First-principles data

double perovskite Ba2CaTeO6, p-type carriers by r2SCAN with spin–orbit coupling => Seebeck coefficient at 900 K (doping 1e+18 per cm³) 855 μV/K, Seebeck coefficient at 900 K (doping 1e+19 per cm³) 656 μV/K, Seebeck coefficient at 900 K (doping 1e+20 per cm³) 458 μV/K, Seebeck coefficient at 900 K (doping 1e+21 per cm³) 260 μV/K
In3GaO6 (Cmc2_1, #36), conduction electrons by r2SCAN with spin–orbit coupling => Seebeck coefficient at 900 K (doping 1e+18 per cm³) -431 μV/K, Seebeck coefficient at 900 K (doping 1e+19 per cm³) -239 μV/K, Seebeck coefficient at 900 K (doping 1e+20 per cm³) -87 μV/K
MoO2F2 (Cmcm), electrons by HSE06 with spin–orbit coupling => Seebeck coefficient at 900 K (doping 1e+18 per cm³) -746 μV/K, Seebeck coefficient at 900 K (doping 1e+19 per cm³) -548 μV/K, Seebeck coefficient at 900 K (doping 1e+20 per cm³) -351 μV/K, Seebeck coefficient at 900 K (doping 1e+21 per cm³) -172 μV/K
perovskite SrHfS3 (Pnma), electrons by r2SCAN with spin–orbit coupling => Seebeck coefficient at 900 K (doping 1e+18 per cm³) -693 μV/K, Seebeck coefficient at 900 K (doping 1e+19 per cm³) -495 μV/K, Seebeck coefficient at 900 K (doping 1e+20 per cm³) -300 μV/K, Seebeck coefficient at 900 K (doping 1e+21 per cm³) -118 μV/K
vanadium pentoxide (C2/m, #12), p-type carriers by r2SCAN with spin–orbit coupling => Seebeck coefficient at 900 K (doping 1e+18 per cm³) 848 μV/K, Seebeck coefficient at 900 K (doping 1e+19 per cm³) 650 μV/K, Seebeck coefficient at 900 K (doping 1e+20 per cm³) 452 μV/K, Seebeck coefficient at 900 K (doping 1e+21 per cm³) 254 μV/K
Zr2ON2 (P1, #1), conduction electrons by r2SCAN with spin–orbit coupling => Seebeck coefficient at 900 K (doping 1e+18 per cm³) -592 μV/K, Seebeck coefficient at 900 K (doping 1e+19 per cm³) -394 μV/K, Seebeck coefficient at 900 K (doping 1e+20 per cm³) -205 μV/K, Seebeck coefficient at 900 K (doping 1e+21 per cm³) -50 μV/K
CuBSeS (Cc, #9), conduction electrons by r2SCAN with spin–orbit coupling => Seebeck coefficient at 900 K (doping 1e+18 per cm³) -575 μV/K, Seebeck coefficient at 900 K (doping 1e+19 per cm³) -380 μV/K, Seebeck coefficient at 900 K (doping 1e+20 per cm³) -211 μV/K, Seebeck coefficient at 900 K (doping 1e+21 per cm³) -104 μV/K
Ba2P7Br (P2_1/m, #11), conduction electrons by HSE06 with spin–orbit coupling => Seebeck coefficient at 900 K (doping 1e+18 per cm³) -687 μV/K, Seebeck coefficient at 900 K (doping 1e+19 per cm³) -489 μV/K, Seebeck coefficient at 900 K (doping 1e+20 per cm³) -294 μV/K, Seebeck coefficient at 900 K (doping 1e+21 per cm³) -120 μV/K
Ba2TeSe2 (I4/mmm, #139), p-type carriers by HSE06 with spin–orbit coupling => Seebeck coefficient at 900 K (doping 1e+18 per cm³) 723 μV/K, Seebeck coefficient at 900 K (doping 1e+19 per cm³) 525 μV/K, Seebeck coefficient at 900 K (doping 1e+20 per cm³) 328 μV/K, Seebeck coefficient at 900 K (doping 1e+21 per cm³) 136 μV/K
antiperovskite Ca3BiN, conduction electrons by HSE06 with spin–orbit coupling => Seebeck coefficient at 900 K (doping 1e+18 per cm³) -243 μV/K, Seebeck coefficient at 900 K (doping 1e+19 per cm³) -360 μV/K, Seebeck coefficient at 900 K (doping 1e+20 per cm³) -187 μV/K, Seebeck coefficient at 900 K (doping 1e+21 per cm³) -59 μV/K
ScInO3 (P6_3/mmc, #194), conduction electrons by r2SCAN with spin–orbit coupling => Seebeck coefficient at 900 K (doping 1e+18 per cm³) -492 μV/K, Seebeck coefficient at 900 K (doping 1e+19 per cm³) -297 μV/K, Seebeck coefficient at 900 K (doping 1e+20 per cm³) -126 μV/K
CaPd(BO3)2 (R-3), electrons by HSE06 with spin–orbit coupling => Seebeck coefficient at 900 K (doping 1e+18 per cm³) -844 μV/K, Seebeck coefficient at 900 K (doping 1e+19 per cm³) -646 μV/K, Seebeck coefficient at 900 K (doping 1e+20 per cm³) -447 μV/K, Seebeck coefficient at 900 K (doping 1e+21 per cm³) -248 μV/K
fergusonite lutetium niobate (C2/c, #15), conduction electrons by r2SCAN with spin–orbit coupling => Seebeck coefficient at 900 K (doping 1e+18 per cm³) -837 μV/K, Seebeck coefficient at 900 K (doping 1e+19 per cm³) -638 μV/K, Seebeck coefficient at 900 K (doping 1e+20 per cm³) -440 μV/K, Seebeck coefficient at 900 K (doping 1e+21 per cm³) -244 μV/K
quartz-type aluminum arsenate, conduction electrons by HSE06 with spin–orbit coupling => Seebeck coefficient at 900 K (doping 1e+18 per cm³) -545 μV/K, Seebeck coefficient at 900 K (doping 1e+19 per cm³) -348 μV/K, Seebeck coefficient at 900 K (doping 1e+20 per cm³) -165 μV/K
ScSeS (C2/m, #12), conduction electrons by HSE06 with spin–orbit coupling => Seebeck coefficient at 900 K (doping 1e+18 per cm³) -422 μV/K, Seebeck coefficient at 900 K (doping 1e+19 per cm³) -424 μV/K, Seebeck coefficient at 900 K (doping 1e+20 per cm³) -236 μV/K, Seebeck coefficient at 900 K (doping 1e+21 per cm³) -83 μV/K
MgHg2Se3 (Imm2, #44), p-type carriers by r2SCAN with spin–orbit coupling (remark: The undoped crystal's own electrons and holes change the coefficient by 10 μV/K or more up to 10¹⁸ per cm³ at 600 K and up to 10¹⁹ at 900 K, and the second set's often at heavier doping and lower temperature too. Those values, of which some even have their sign reversed, hang on the gap, and on giving electrons and holes the same relaxation time. r2SCAN usually makes a gap too narrow. HSE06 gives these bands a gap of 0.88 eV) => Seebeck coefficient at 900 K (doping 1e+18 per cm³) -135 μV/K, Seebeck coefficient at 900 K (doping 1e+19 per cm³) 379 μV/K, Seebeck coefficient at 900 K (doping 1e+20 per cm³) 302 μV/K, Seebeck coefficient at 900 K (doping 1e+21 per cm³) 140 μV/K